With DFT (r2SCAN), we obtain for cerium on the aluminum site (Ce(Al)) in Al₇BN₈ [Cm, monoclinic] (ordered compound, not a random alloy, Wyckoff site 4b, 4 × N at d_avg = 1.90 Å) a nearest-neighbour Ce–N distance, charge state +2 of 2.16 angstrom, a cerium displacement from the lattice site in the +2 charge state of 0.30 angstrom, a nearest-neighbour Ce–N distance, charge state +1 of 2.19 angstrom, a cerium displacement from the lattice site in the +1 charge state of 0.19 angstrom, a nearest-neighbour Ce–N distance, charge state 0 of 2.20 angstrom and a cerium displacement from the lattice site in the 0 charge state of 0.14 angstrom.

Calculations on rhodium on the zirconium site (Rh(Zr)) in monoclinic ZrO₂ (charge 0, spin 1/2, about C1 symmetry, nucleus: Rh with 6 O at 1.90 to 2.21 Å, part of the defect and with the most spin) with hybrid DFT (HSE06) (remark: transition-metal guests' couplings missed their lab check; the orbital term is left out, and may be large) yield a smallest-magnitude principal value of the ¹⁰³Rh hyperfine tensor of 17.2 MHz, a rhodium-103 principal hyperfine constant of middle magnitude of 20.4 MHz, a largest-magnitude eigenvalue of the ¹⁰³Rh hyperfine tensor A of 90.4 MHz and an A_iso core-polarization term for ¹⁰³Rh of 14.5 MHz.

Calculations on cleavage through a sheet of interstitial H in the (111) plane of Ir [Fm-3m] (31.27 H per nm² or 2 per primitive cell of the plane, neutral cell, cut between atomic planes 2.22 Å apart) with r2SCAN+rVV10 on r2SCAN geometries (remark: not checked against measurements; the guests by themselves already part the crystal) yield a relaxed work of separation W_sep (both surfaces combined) of -0.047 J/m².

With ωB97X-D3(BJ), we obtain for the post-reactive complex for TaH₂Cl₃ + AlH₃ → TaH₃Cl₂ + AlH₂Cl (ligand exchange, gas phase) (multiplicity = 1) a d(Ta–Cl) for the bond broken by the reaction of 4.25 angstrom, a Mayer bond order of the reaction's scissile Ta–Cl bond of 0.00, a d(Al–H) for the bond broken by the reaction of 1.70 angstrom, a Mayer bond order of the reaction's scissile Al–H bond of 0.43, a d(Ta–H) for the bond formed by the reaction of 1.89 angstrom and a Mayer bond order of the Ta–H bond formed in the reaction of 0.50.